Calculated properties

Task: estimate the DFT (PBEsol) result for Ti₂V₃Ir (R-3m, no. 166).
Answer: elastic constant C33 349.0 GPa, elastic constant C44 93.99 GPa, Poisson's ratio (Hill average) 0.321, longitudinal speed of sound in a polycrystal 6.078 km/s, transverse speed of sound in a polycrystal 3.123 km/s and elastic Debye temperature 426.7 K

Task: estimate the DFT (PBEsol) result for PdGaO₂ (R-3m, no. 166).
Answer: elastic constant C33 573.4 GPa, elastic constant C44 43.40 GPa, Poisson's ratio (Hill average) 0.320, longitudinal speed of sound in a polycrystal 6.128 km/s, transverse speed of sound in a polycrystal 3.155 km/s and elastic Debye temperature 469.9 K

Q: What does HSE06 hybrid DFT give for SrMgZnGa₂ (I-4m2, no. 119)?
A: The elastic constant C33 is 86.51 GPa, the elastic constant C44 is 38.12 GPa and the Poisson's ratio (Hill average) is 0.210.

Task: estimate the HSE06 hybrid DFT result for Rh₃NiZn₄ (P4/mmm, no. 123).
Answer: elastic constant C33 250.2 GPa, elastic constant C44 104.2 GPa and Poisson's ratio (Hill average) 0.303

Task: estimate the DFT (PBEsol) result for Sc₅GaTe₄ (I4/m, no. 87).
Answer: elastic constant C33 175.2 GPa, elastic constant C44 25.97 GPa, Poisson's ratio (Hill average) 0.263, longitudinal speed of sound in a polycrystal 4.626 km/s, transverse speed of sound in a polycrystal 2.622 km/s and elastic Debye temperature 302.0 K

Q: What does DFT (PBEsol) give for ZrTiSi2Te2 (P4mm)?
A: The elastic constant C33 is 72.09 GPa, the elastic constant C44 is 67.95 GPa, the Poisson's ratio (Hill average) is 0.198, the longitudinal speed of sound in a polycrystal is 5.063 km/s, the transverse speed of sound in a polycrystal is 3.107 km/s and the elastic Debye temperature is 378.9 K.

Q: What does DFT (PBEsol) give for Ti₂PtAgAl₂ (P-6m2, no. 187)?
A: The elastic constant C33 is 195.6 GPa, the elastic constant C44 is 38.32 GPa, the Poisson's ratio (Hill average) is 0.332, the longitudinal speed of sound in a polycrystal is 5.245 km/s, the transverse speed of sound in a polycrystal is 2.631 km/s and the elastic Debye temperature is 352.3 K.

Task: estimate the r2SCAN meta-GGA result for Ti₄NiPt (P4/mmm, no. 123).
Answer: elastic constant C33 202.2 GPa, elastic constant C44 82.17 GPa, Poisson's ratio (Hill average) 0.316, longitudinal speed of sound in a polycrystal 5.562 km/s, transverse speed of sound in a polycrystal 2.884 km/s and elastic Debye temperature 388.1 K

Q: What does DFT (PBEsol) give for Ta₈Pd (I4/mmm, no. 139)?
A: The elastic constant C33 is 290.5 GPa, the elastic constant C44 is 83.48 GPa, the Poisson's ratio (Hill average) is 0.339, the longitudinal speed of sound in a polycrystal is 4.352 km/s, the transverse speed of sound in a polycrystal is 2.149 km/s and the elastic Debye temperature is 277.7 K.

Task: estimate the HSE06 hybrid DFT result for Hf₂WGa₃ (R-3m, no. 166).
Answer: elastic constant C33 286.4 GPa, elastic constant C44 116.0 GPa, highest zone-centre vibration of the computed cell 323.3 cm⁻¹, Poisson's ratio (Hill average) 0.249, longitudinal speed of sound in a polycrystal 4.849 km/s and transverse speed of sound in a polycrystal 2.803 km/s

Task: estimate the HSE06 hybrid DFT result for Ir3Cu (P4/mmm).
Answer: elastic constant C33 363.0 GPa, elastic constant C44 188.1 GPa and Poisson's ratio (Hill average) 0.264

Q: What does DFT (PBEsol) give for Ba₅Zn₄Ga (P4/mmm, no. 123)?
A: The elastic constant C33 is 44.17 GPa, the elastic constant C44 is 21.38 GPa, the Poisson's ratio (Hill average) is 0.217, the longitudinal speed of sound in a polycrystal is 3.035 km/s, the transverse speed of sound in a polycrystal is 1.825 km/s and the elastic Debye temperature is 189.8 K.